Calculations on a Mg-on-Al substitution (MgAl) in alpha-alumina (charge 0, spin 1/2, about C1 symmetry, nucleus: Al with 6 O at 1.85 to 1.95 Å, 1.94 Å from the atom with the most spin) with PBEsol on HSE06 geometries yield a quadrupole coupling constant CQ(²⁷Al) of 2.98 MHz and a N↑ − N↓ in the atom's Voronoi cell of -0.003 electrons.
With DD-PBE0 on HSE06 geometries, we obtain for a P-on-N substitution (PN) in AlN (aluminum nitride) (charge +1, spin 1/2, about C3v symmetry, nucleus: Al with 4 N at 1.90 to 1.91 Å, 3.1 Å from the atom with the most spin) a quadrupole coupling constant CQ(²⁷Al) of 1.10 MHz and a N↑ − N↓ in the atom's Voronoi cell of 0.002 electrons.
Calculations on the complex formed by a C-on-N substitution and an Al-on-Si substitution (CN–AlSi) in beta-silicon nitride in P63/m (charge +1, spin 1/2, on the N site with 3 Si at a mean 1.73 Å, about C1 symmetry, nucleus: Al with 3 N at 1.78 to 1.79 Å and 1 C at 2.26 Å, part of the defect, 2.26 Å from the atom with the most spin) with DD-PBE0 on HSE06 geometries yield a quadrupole coupling constant CQ(²⁷Al) of 22.4 MHz and a N↑ − N↓ in the atom's Voronoi cell of 0.065 electrons.